1. Nb4Se7Te (space group P3m1), Sc substituting for Nb (site 4 of 4), 1 in 12: PBE density of electronic states g(E) within roughly 0.4 eV on either side of the Fermi level 0.700 states/eV per atom
2. In2GaP2Bi (space group P3m1), Ge substituting for Bi, 1 in 4: r2SCAN density of electronic states g(E) within roughly 0.4 eV on either side of the Fermi level 0.103 states/eV per atom
3. Pb₄S₂SeTe (space group R3m, no. 160), As_Se, 1 of 4 replaced: PBE unit-cell parameter a 4.360 Å, cell length c 43.02 Å, avg. dopant–NN distance (6 neighbors) 3.015 Å, relative change in volume per atom -0.846 %
4. Pb4CdSnTe6 (space group P-3m1), Sb substituting for Pb (site 2 of 2), 1 in 12: PBE (remark: doubtful) energy of substitution 1.12 eV
5. InAl4P5 (space group R3m), (11-20) surface, 5.9 Å film: PBEsol EA 5.12 eV
6. HfZrSi₂O₈ (space group I4̄, no. 82), In_Si (site 1 of 2), 1 of 4 replaced: LAK total spin moment ms of the cell 1 Bohr magnetons, largest atomic spin magnetic moment 0.105 Bohr magnetons
7. 1T-NbSe2 (space group P-3m1), sheet, 1 layer: PBE+D3(BJ) average distance from each atom to its closest neighbor 2.602 Å, thickness between the outermost atoms 3.370 Å, unit-cell parameter a 3.433 Å
8. tungsten digermanide (WGe₂) (space group I4/mmm, no. 139), (100)-oriented surface, t_film = 11.6 Å: PBE density of electronic states g(E) within roughly 0.2 eV on either side of the Fermi level 0.505 states/eV per atom
9. GeSi2N4 (space group P21/m), neutral N vacancy (site 3 of 4), 28-atom cell, from the pure elements: SevenNet-l3i5 (machine-learned potential) energy of formation 3.86 eV
10. ordered Ta₀.₅Nb₀.₅C (space group R3̄m, no. 166), (112̄0)-oriented surface, t_film = 9.4 Å: PBEsol surface formation energy 3.46 J/m2
11. ordered Sn₀.₅Ge₀.₅Se₂ (space group P3̄m1, no. 164), Ga_Ge, 1 of 4 replaced: PBE+rVV10L (remark: doubtful) density of electronic states g(E) within roughly 0.4 eV on either side of the Fermi level 0.315 states/eV per atom
12. Hf₃SSe₅ (space group R3, no. 146), ultrathin sheet, 1-layer slab: optB88-vdW me* 0.36 m₀
13. FeAl (space group Pm-3m), (110) surface, 10.1 Å film: PBEsol work function 4.65 eV
14. zirconia (ZrO₂) (space group P4₂/nmc, no. 137): PBEsol me* 0.76 m₀
15. B₂AsSb (space group P3m1, no. 156): PBE largest normal-mode wavenumber at the simulation cell's Brillouin-zone center 675.8 cm⁻¹
16. HfZr2TiSe8 (space group P2/m), sheet, 1 layer: r2SCAN+rVV10 EA 5.36 eV
17. SrFe2As2 (space group I4/mmm), (101) surface, 7.4 Å film: PBEsol (remark: doubtful) surface formation energy 1.37 J/m2
18. CaMnZn2 (space group P4/nmm), (100) surface, 6.1 Å film: PBEsol surface formation energy 0.71 J/m2
19. Cu3Au-type MnPt₃, (111)-oriented surface, t_film = 11.3 Å: PBEsol (remark: doubtful: it includes the strain energy of another functional's geometry) surface formation energy 2.01 J/m2
20. Na₂ZnBr₄ (space group Pnma, no. 62), V_Na⁰ (site 2 of 2), 28-atom supercell, referenced to the pure elements: PET-OMat-S+D3(BJ) (machine-learned potential) energy of formation 3.98 eV
21. FePt₂Ni (space group P4/mmm, no. 123), (110)-oriented surface, t_film = 7.7 Å: PET-OMat-S (machine-learned potential) surface formation energy 2.12 J/m2
22. LaMnSi₂ (space group Cmcm, no. 63), (001)-oriented surface, t_film = 4.0 Å: PBE work function 3.46 eV
23. Al₂Cu (space group P3̄m1, no. 164): r2SCAN unit-cell parameter a 2.824 Å, cell length c 6.191 Å
24. ordered AlAs₀.₇₅P₀.₂₅ (space group P4̄3m, no. 215): PBE+D3(BJ) directionally averaged hole effective mass (harmonic mean) 0.266 m₀, Hill shear modulus 43.20 GPa, E_Hill 108.9 GPa, largest normal-mode wavenumber at the simulation cell's Brillouin-zone center 404.9 cm⁻¹, enthalpy of mixing ΔH_mix from the F4̄3m end members AlP and AlAs 6.064 meV atom⁻¹, polycrystalline Poisson's ratio ν (Hill average) 0.261
25. ScAl₂Ga₃As₆ (space group P31m, no. 157), Ti_Al, 1 of 6 replaced: revPBE (remark: doubtful: the moment doesn't fit the electron count, so bands are partly filled on this k-mesh) total spin moment ms of the cell 0.755 Bohr magnetons, largest atomic spin magnetic moment 0.618 Bohr magnetons
26. IrCoCu₂Al₄ (space group Cmm2, no. 35), Al_Co⁰, 32-atom supercell: r2SCAN density of electronic states g(E) within roughly 0.4 eV on either side of the Fermi level 0.264 states/eV per atom
27. MoSi2-type Au₂Al, (001)-oriented surface, t_film = 17.4 Å: PBEsol density of electronic states g(E) within roughly 0.2 eV on either side of the Fermi level 0.265 states/eV per atom
28. ordered Mg₀.₅Hg₀.₅Te (space group R3m, no. 160), (112̄0)-oriented surface, t_film = 6.9 Å: revTPSS EA 3.86 eV
29. Al₃AsSb₂ (space group P3m1, no. 156), (112̄0)-oriented surface, t_film = 10.6 Å: HSE06 EA 4.28 eV
30. AlAs (space group I-4m2), Sn substituting for As, under +1.5% of biaxial strain in the (001) plane, 1 in 27: HSE06+D3(BJ) (remark: doubtful: differences from other cells or methods may come from unequal k-meshes, smearings or other settings) computed HOMO-LUMO energy gap ΔEHL 0.226 eV, total spin moment ms of the cell 1 Bohr magnetons, largest atomic spin magnetic moment 0.322 Bohr magnetons
31. yttrium chromite (YCrO₃) (space group Pnma, no. 62), (001)-oriented surface, t_film = 10.4 Å: PET-OMat-S (machine-learned potential) (remark: not the ground state) surface formation energy 1.53 J/m2
32. AuSn₄, (001)-oriented slab, ~10 Å thick, outermost Sn replaced by Sb: PBE density of electronic states g(E) within roughly 0.2 eV on either side of the Fermi level 0.408 states/eV per atom